{"compound": "amorphous mixed oxide of indium, gallium and zinc in the atomic proportions 10:1:1", "system": "In atom (bonded to 5 O; 2.64 Å from the defect) at interstitial H (charge +1; as a hydroxyl; nearest metals In at 2.6 Å, Ga at 2.7 Å, In at 2.7 Å, In at 3.3 Å and In at 3.4 Å)", "method": "r2SCAN", "remark": "not checked against measurements; a learned potential made the glass; includes a lasting rearrangement of the glass; without the cell's charged background, about 0.2 eV higher per unit of positive charge; with the core hole its sign may differ", "initial-state contribution to the In 1s binding energy shift from the average over In atoms in the defect-free film [eV]": 0.21, "In 1s binding energy shift in the initial-state approximation, relative to the same atom without the defect [eV]": 0.15}
{"compound": "amorphous In-Ga-Zn oxide (In:Ga:Zn = 3:2:1)", "system": "In atom (bonded to 4 O; 3.83 Å from the defect) at interstitial H (charge -1; as a hydroxyl; nearest metals Ga at 2.3 Å, Ga at 2.6 Å, Zn at 2.6 Å, Ga at 2.7 Å and In at 2.9 Å)", "method": "r2SCAN", "remark": "not checked against measurements; a learned potential made the glass; it may ionize in a larger cell; metals trap two of the electrons, and in HSE06 such forms are almost never as stable as charge +1; without the cell's charged background, about 0.2 eV higher per unit of positive charge; with the core hole its sign may differ", "initial-state contribution to the In 1s binding energy shift from the average over In atoms in the defect-free film [eV]": 0.23, "In 1s binding energy shift in the initial-state approximation, relative to the same atom without the defect [eV]": 0.09}
{"compound": "amorphous mixed oxide of indium, gallium and zinc in the atomic proportions 2:1:1", "system": "In atom (neighbours O at 2.11, 2.18, 2.22, 2.32 and 2.50 Å; H at 1.75 Å; nearest metal In at 3.17 Å; 1.75 Å from the defect) at interstitial H (charge -1; as H on metal; nearest metals In at 1.8 Å, In at 2.1 Å, In at 2.8 Å, Ga at 3.1 Å and In at 3.2 Å)", "method": "r2SCAN", "remark": "not checked against measurements; a learned potential made the glass; usually not the lowest form at this charge; without the cell's charged background, about 0.2 eV higher per unit of positive charge; with the core hole its sign may differ", "initial-state contribution to the In 1s binding energy shift from the average over In atoms in the defect-free film [eV]": 0.09, "In 1s binding energy shift in the initial-state approximation, relative to the same atom without the defect [eV]": -0.08}
{"compound": "a-In-Zn-O (cation ratio In:Zn = 5:1)", "system": "In atom (bonded to 6 O; 2.51 Å from the defect) at interstitial H (charge -1; as H on metal; nearest metals In at 1.8 Å, In at 2.3 Å, In at 2.5 Å, In at 3.1 Å and In at 3.1 Å)", "method": "r2SCAN", "remark": "not checked against measurements; a learned potential made the glass; usually not the lowest form at this charge; includes a lasting rearrangement of the glass; without the cell's charged background, about 0.2 eV higher per unit of positive charge; with the core hole its sign may differ", "initial-state contribution to the In 1s binding energy shift from the average over In atoms in the defect-free film [eV]": -0.10, "In 1s binding energy shift in the initial-state approximation, relative to the same atom without the defect [eV]": -0.28}
{"compound": "a-In-Zn-O (cation ratio In:Zn = 1:3)", "system": "In atom (bonded to 5 O; 2.99 Å from the defect) at interstitial H (charge -1; as a hydroxyl; nearest metals Zn at 2.4 Å, Zn at 2.9 Å, In at 2.9 Å, Zn at 2.9 Å and In at 3.0 Å)", "method": "r2SCAN", "remark": "not checked against measurements; a learned potential made the glass; it may ionize in a larger cell; metals trap two of the electrons, and in HSE06 such forms are almost never as stable as charge +1; includes a lasting rearrangement of the glass; without the cell's charged background, about 0.2 eV higher per unit of positive charge; with the core hole its sign may differ", "initial-state contribution to the In 1s binding energy shift from the average over In atoms in the defect-free film [eV]": 0.04, "In 1s binding energy shift in the initial-state approximation, relative to the same atom without the defect [eV]": 0.04}
{"compound": "amorphous mixed oxide of indium, gallium and zinc in the atomic proportions 2:3:1", "system": "In atom (bonded to 5 O; to 6 O without the defect; 2.52 Å from the defect) at an O vacancy (charge +2; the missing O was bonded to 1 In and 2 Ga; nearest metals Ga at 1.9 Å, Ga at 2.3 Å, In at 2.5 Å, In at 3.0 Å and Ga at 3.2 Å)", "method": "r2SCAN", "remark": "not checked against measurements; a learned potential made the glass; without the cell's charged background, about 0.2 eV higher per unit of positive charge; with the core hole its sign may differ", "initial-state contribution to the In 1s binding energy shift from the average over In atoms in the defect-free film [eV]": -0.09, "In 1s binding energy shift in the initial-state approximation, relative to the same atom without the defect [eV]": 0.43}
{"compound": "a-In-Zn-O (cation ratio In:Zn = 2:1)", "system": "In atom (bonded to 6 O; 3.89 Å from the defect) at an O vacancy holding two H (charge 0; as two H on metals; the missing O was bonded to 2 In and 2 Zn; nearest metals Zn at 2.1 Å, In at 2.3 Å, In at 2.5 Å, In at 3.0 Å and Zn at 3.3 Å)", "method": "r2SCAN", "remark": "not checked against measurements; a learned potential made the glass; includes a lasting rearrangement of the glass; with the core hole its sign may differ", "initial-state contribution to the In 1s binding energy shift from the average over In atoms in the defect-free film [eV]": 0.17, "In 1s binding energy shift in the initial-state approximation, relative to the same atom without the defect [eV]": 0.07}
{"compound": "a-In-Ga-O (cation ratio In:Ga = 2:1)", "system": "In atom (with a share of the trapped electrons; neighbours O at 2.16, 2.18, 2.25, 2.39 and 2.46 Å; nearest metal In at 2.81 Å; 3.01 Å from the defect) at interstitial H (charge -1; as a hydroxyl; nearest metals Ga at 2.4 Å, In at 2.5 Å, In at 2.6 Å, In at 2.6 Å and In at 2.9 Å)", "method": "r2SCAN", "remark": "not checked against measurements; a learned potential made the glass; it may ionize in a larger cell; metals trap two of the electrons, and in HSE06 such forms are almost never as stable as charge +1; without the cell's charged background, about 0.2 eV higher per unit of positive charge; with the core hole its sign may differ", "initial-state contribution to the In 1s binding energy shift from the average over In atoms in the defect-free film [eV]": 0.27, "In 1s binding energy shift in the initial-state approximation, relative to the same atom without the defect [eV]": 0.23}
{"compound": "a-In-Zn-O (cation ratio In:Zn = 1:5)", "system": "In atom (bonded to 5 O; 3.65 Å from the defect) at an O vacancy holding two H (charge +2; as one H on metal and a hydroxyl; the missing O was bonded to 2 In and 2 Zn; nearest metals Zn at 1.8 Å, In at 2.4 Å, In at 2.4 Å, Zn at 2.8 Å and Zn at 3.6 Å)", "method": "r2SCAN", "remark": "not checked against measurements; a learned potential made the glass; without the cell's charged background, about 0.2 eV higher per unit of positive charge; with the core hole its sign may differ", "initial-state contribution to the In 1s binding energy shift from the average over In atoms in the defect-free film [eV]": 0.23, "In 1s binding energy shift in the initial-state approximation, relative to the same atom without the defect [eV]": -0.03}
{"compound": "amorphous mixed oxide of indium, gallium and zinc in the atomic proportions 4:1:1", "system": "In atom (bonded to 5 O; 3.30 Å from the defect) at interstitial H (charge -1; as a hydroxyl; nearest metals In at 2.6 Å, In at 2.7 Å, In at 2.8 Å, Zn at 3.2 Å and In at 3.2 Å)", "method": "r2SCAN", "remark": "not checked against measurements; a learned potential made the glass; it may ionize in a larger cell; metals trap two of the electrons, and in HSE06 such forms are almost never as stable as charge +1; without the cell's charged background, about 0.2 eV higher per unit of positive charge; with the core hole its sign may differ", "initial-state contribution to the In 1s binding energy shift from the average over In atoms in the defect-free film [eV]": 0.01, "In 1s binding energy shift in the initial-state approximation, relative to the same atom without the defect [eV]": 0.13}
{"compound": "a-In-Ga-O (cation ratio In:Ga = 1:1)", "system": "In atom (bonded to 5 O and 1 H; to 5 O without the defect; 2.02 Å from the defect) at interstitial H (charge -1; as H on metal; nearest metals In at 1.8 Å, In at 2.0 Å, Ga at 3.1 Å, Ga at 3.5 Å and Ga at 3.7 Å)", "method": "r2SCAN", "remark": "not checked against measurements; a learned potential made the glass; usually not the lowest form at this charge; without the cell's charged background, about 0.2 eV higher per unit of positive charge; with the core hole its sign may differ", "initial-state contribution to the In 1s binding energy shift from the average over In atoms in the defect-free film [eV]": -0.27, "In 1s binding energy shift in the initial-state approximation, relative to the same atom without the defect [eV]": -0.35}
{"compound": "amorphous mixed oxide of indium, gallium and zinc in the atomic proportions 3:1:2", "system": "In atom (bonded to 5 O; to 6 O without the defect; 2.48 Å from the defect) at an O vacancy (charge +2; the missing O was bonded to 1 In, 2 Ga and 1 Zn; nearest metals Zn at 2.2 Å, Ga at 2.3 Å, Ga at 2.4 Å, In at 2.5 Å and Zn at 3.4 Å)", "method": "r2SCAN", "remark": "not checked against measurements; a learned potential made the glass; without the cell's charged background, about 0.2 eV higher per unit of positive charge; with the core hole its sign may differ", "initial-state contribution to the In 1s binding energy shift from the average over In atoms in the defect-free film [eV]": 0.28, "In 1s binding energy shift in the initial-state approximation, relative to the same atom without the defect [eV]": 0.17}
{"compound": "a-In-Zn-O (cation ratio In:Zn = 1:1)", "system": "In atom (bonded to 5 O; to 4 O without the defect; 2.66 Å from the defect) at interstitial H (charge +1; as a hydroxyl; nearest metals Zn at 2.2 Å, In at 2.6 Å, In at 2.7 Å, In at 2.7 Å and In at 2.9 Å)", "method": "r2SCAN", "remark": "not checked against measurements; a learned potential made the glass; without the cell's charged background, about 0.2 eV higher per unit of positive charge; with the core hole its sign may differ", "initial-state contribution to the In 1s binding energy shift from the average over In atoms in the defect-free film [eV]": 0.53, "In 1s binding energy shift in the initial-state approximation, relative to the same atom without the defect [eV]": 0.12}
{"compound": "amorphous mixed oxide of indium, gallium and zinc in the atomic proportions 1:1:2", "system": "In atom (bonded to 6 O; 3.90 Å from the defect) at an O vacancy (charge +2; the missing O was bonded to 2 In and 2 Zn; nearest metals Zn at 2.3 Å, In at 2.3 Å, In at 2.3 Å, Zn at 2.8 Å and Zn at 3.2 Å)", "method": "r2SCAN", "remark": "not checked against measurements; a learned potential made the glass; without the cell's charged background, about 0.2 eV higher per unit of positive charge; with the core hole its sign may differ", "initial-state contribution to the In 1s binding energy shift from the average over In atoms in the defect-free film [eV]": 0.22, "In 1s binding energy shift in the initial-state approximation, relative to the same atom without the defect [eV]": 0.40}